second intermediate in the cleavage of the Si–Ge bond of the SiGe cluster model Si(GeH3)(SiH3)(OH)-GeH3 by HF2⁻ in aqueous solution, 3 further explicit waters, etchant at 1 mol/L, associative path; at this point: with the bond broken and a new group on the center by ωB97M-V/SMD//B3LYP-D4 -> Si-Ge Wiberg bond order (bond to the leaving group) 0.14, intrinsic atomic orbital charge on the central Si 1.09 e, intrinsic atomic orbital charge on the leaving Ge -0.30 e, Si-F Wiberg bond order (new bond) 0.55
pristine (-111) facet of m-ZrO2, Ti atom (in C9H21O3Ti; bonded to 3 O, and to 2 O of the surface) of reacted Ti(OiPr)4 (split into C9H21O3Ti (on O and Zr) and C3H7O (on Zr)), coverage 0.56 per nm² by r2SCAN ΔSCF on r2SCAN+rVV10 geometries (remark: its lab check passed, but had no case like this; its calibration, in a metal, may not carry over; other products may be lower; less sure, as electrons probably drifted into a level that the hole pulls down; less sure for a transition metal in a compound) -> core-level Ti 2p3/2 binding energy (from the vacuum level of the adsorbate-free surface, calibrated to one measured line) 462.63 eV
Ti (P63/mmc), Ni migration by the vacancy mechanism, on Ti's site, paired with a vacancy of Ti by optB86b-vdW on r2SCAN geometries (remark: the same calculation in r2SCAN missed its lab check on differences between solutes; a lower path may be missing) -> activation energy of diffusion with equilibrium vacancies 2.86 eV, activation energy of diffusion at a fixed vacancy concentration 0.68 eV
the gas-phase protolysis Ti(CH3)Cl3 + (CH3)2NNH2 → Ti(CH3N(CH3)NH)(CH3)Cl2 + HCl by transition-state theory with Eckart tunneling on CCSD(T)//ωB97X-D3(BJ) (remark: the same calculation in ωB97M-V missed its lab check on rates; its basis overbinds saddles with such heavy atoms, so the barrier is probably too low) -> log10 of the rate constant in cm³ molecule⁻¹ s⁻¹ (100 °C, high-pressure limit) -19.1, log10 of the rate constant in cm³ molecule⁻¹ s⁻¹ (200 °C, high-pressure limit) -18.4, log10 of the rate constant in cm³ molecule⁻¹ s⁻¹ (300 °C, high-pressure limit) -17.9, log10 of the rate constant in cm³ molecule⁻¹ s⁻¹ (400 °C, high-pressure limit) -17.6